First-principles data

We ran DFT-LDA on Co6Pd2Sn3Sb (Pmm2, No. 25) and found that its density of electronic states g(E) within roughly 0.4 eV on either side of the Fermi level is 1.334 states/eV per atom, its spin polarization P close to the Fermi level is -43.52 % and its maximum site-projected spin moment is 0.798 μB.
We ran N12-SX on Hf2Zr2Al3 (P6/mmm, No. 191) (ε_biax = +2% in the (0001) plane) and found that its theoretical E_gap is 0.00 eV.
We ran r2SCAN meta-GGA on Sc2CoAs (Amm2, No. 38) (ε_biax = -2.4% in the (010) plane) and found that its atomic volume is 16.9 Å3/atom.
When Ir2Co2PtAl5 (C2/m, No. 12) is calculated with PET-OMat-S (machine-learned potential), the wavenumber of the lowest-lying optical phonon at the Brillouin zone centre (negative if imaginary) is 83.06 cm⁻¹.
When Ag2Sn3Pb (Pn-3m, No. 224) is calculated with GGA-PBEsol, the theoretical E_gap is 0.00 eV.
When Ni2AuZn (I4/mmm, No. 139) (ε_biax = -0.75% in the (001) plane) is calculated with r²SCAN-L (remark: doubtful: the average over energy may be far from the value at the Fermi level itself, and can even change the other way), the density of electronic states g(E) within roughly 0.2 eV on either side of the Fermi level is 0.894 states/eV per atom.
We ran r2SCAN meta-GGA on PdCr2Te4 (C2/m, No. 12) (keeping the PdTi2Te4 lattice) and found that its density of electronic states g(E) within roughly 0.2 eV on either side of the Fermi level is 0.466 states/eV per atom, its spin polarization P close to the Fermi level is 6.85 % and its maximum site-projected spin moment is 3.316 μB.
We ran MACE-MPA-0 (machine-learned potential) on Rh3Co5 (Pmm2, No. 25) and found that its wavenumber of the lowest-lying optical phonon at the Brillouin zone centre (negative if imaginary) is 89.51 cm⁻¹.
We ran SCAN on TiNbRu3Al3 (Pmm2) and found that its density of electronic states g(E) within roughly 0.2 eV on either side of the Fermi level is 0.686 states/eV per atom.
We ran GGA-PBEsol on Ca3NiMnO6 (R-3c, No. 167) (remark: not the ground state; doubtful: two programs disagree under PBEsol) and found that its median ħω of optical transitions is 5.639 eV.
We ran PBEsol+D3(BJ) on SnAu2H8 (P-1) and found that its density of electronic states g(E) within roughly 0.4 eV on either side of the Fermi level is 0.039 states/eV per atom.
When Co2N (Pbcn) is calculated with GGA-PBEsol, the ΔEf is -0.06 eV per atom.
We ran PET-OMAD-S (machine-learned potential) on Ca3Au2AgIn3 (P-62m) and found that its atomic volume is 23.1 Å3/atom.
When VRuCoAl (P4mm) is calculated with r2SCAN meta-GGA, the density of electronic states g(E) within roughly 0.2 eV on either side of the Fermi level is 0.499 states/eV per atom, the mean Fermi speed is 2.097 10⁵ m/s, the spin polarization P close to the Fermi level is 84.18 %, the GH is 119.8 GPa, the E_Hill is 302.8 GPa and the C11 is 372.8 GPa.
When ZnNbVO6 (Cm, No. 8) is calculated with HSE06 hybrid DFT, the volumetric mass density is 4.797 g/cc, the mean distance to the closest neighbouring atom is 1.793 Å, the unit-cell edge length a is 9.542 Å, the b-axis length is 3.653 Å, the lattice parameter c is 6.553 Å and the interaxial angle β in the conventional cell is 112.3 degrees.
We ran SevenNet-l3i5+D3(BJ) (machine-learned potential) on As2SO2 (P1, No. 1) (P1 chemical order, 56% hetero-pairs) and found that its atomic volume is 19.9 Å3/atom.
We ran WC on Ba2RhPdSn4 (Amm2) (at 3 GPa) and found that its density of electronic states g(E) within roughly 0.2 eV on either side of the Fermi level is 0.442 states/eV per atom.
We ran PBEsol+DMFT on Ta3Co7FeAl (P3m1, No. 156) and found that its largest local d moment surviving at long times in the paramagnet is 1.073 μB, its max. instantaneous d moment is 2.049 μB and its quasi-particle mass in units of the bare band mass is 1.641.
When TiIr2 (Cmcm, No. 63) is calculated with GGA-PBEsol, the ΔEf is -0.58 eV per atom.
We ran vdW-DF2 on germanium carbide (GeC) (P6_3/mmc, No. 194) (uniaxial [0001] strain of -3.6%) and found that its atomic volume is 17.9 Å3/atom.
When IrTeBr (P3m1, No. 156) is calculated with HSE06 hybrid DFT, the theoretical E_gap is 2.01 eV.
We ran GFN1-xTB (tight binding) on SiC7 (Cm) and found that its atomic volume is 7.0 Å3/atom.
We ran GGA-PBEsol on Pd5SnP (P4/mmm, No. 123) and found that its C33 is 262.3 GPa, its C44 is 46.56 GPa, its Voigt-Reuss-Hill Poisson ratio ν_VRH is 0.371, its polycrystalline P-wave velocity is 4.897 km/s, its shear sound speed (polycrystalline) is 2.220 km/s and its θD from elastic constants is 300.4 K.
When K2Cu3Br5 (C2/m, No. 12) is calculated with r2SCAN meta-GGA, the avg. 1NN shell distance (Cu site) is 2.613 Å.